BiPtO4 (P2) by r2SCAN+rVV10 -> density 10.41 g/cm³, energy above competing phases 75 meV/atom, cohesive energy 4.27 eV/atom, states at Fermi level 0.19 per eV per atom